DFT results

| formula | symmetry | functional | result |
|---|---|---|---|
| LaRu2Y2 | P4/mbm, No. 127 | r²SCAN | average Bader volume per La atom 25.0 Å³; average Bader volume per Y atom 15.9 Å³; average Bader volume per Ru atom 29.1 Å³ |
| MgHgTe2 | P3m1 | GW (G₀W₀@r²SCAN) | calculated bandgap 1.17 eV |
| tetragonal O3PbTe | - | r²SCAN+SOC | valence-band spin splitting Δv 25 meV; conduction-band spin splitting 58 meV; spin-splitting coefficient αCB 0.66 eV Å |
| Cu2F7Tl3 | I4/mmm, No. 139 | r²SCAN+U | energy above hull (E_hull) 18 meV per atom; density 7.69 g cm⁻³; formation energy with SOC -1.869 eV per atom |
| MnPrSi2 | Cmcm, No. 63 | r²SCAN | Pr 5d PDOS at EF (states/eV/Pr atom) 0.31; Mn 3d PDOS at EF (states/eV/Mn atom) 0.50; Si 3p PDOS at EF (states/eV/Si atom) 0.12 |
| As4NiPd5 | C2/m, No. 12 | r²SCAN | bulk resistivity times mean free path along the axis where the product is largest 18.7 ×10⁻¹⁶ Ω m² |
| BrCr3I6Se | P3m1, No. 156 | r²SCAN+U+rVV10 | magnetization 0.31 T |
| K2NaInCl4 | P2/m | r²SCAN+rVV10 | average Bader volume per K atom 21.0 Å³; average Bader volume per Na atom 10.2 Å³; average Bader volume per In atom 29.9 Å³; average Bader volume per Cl atom 36.8 Å³ |
| PSe3U4 | P2/m, No. 10 | HSE | calculated bandgap 0.00 eV |
| EuF6Na3 | R-3, No. 148 | r²SCAN | number of 5d electrons per europium atom in filled states 1.0; VBM-referenced center of mass of the occupied Eu 5d partial DOS -3.13 eV; number of 4f electrons per europium atom in filled states 6.1; VBM-referenced center of mass of the occupied Eu 4f partial DOS -0.63 eV; number of 2p electrons per fluorine atom in filled states 5.7; VBM-referenced center of mass of the occupied F 2p partial DOS -2.51 eV |
| CrRh5Pd2 | I4/mmm | r²SCAN | Curie temperature TC 628 K; TMF 753 K; paramagnetic Curie temperature θp 753 K; magnon band width 236 meV |
| AgBr6MoNa | P-31c, No. 163 | r²SCAN+U+rVV10 | electron band mass 1.40 mₑ |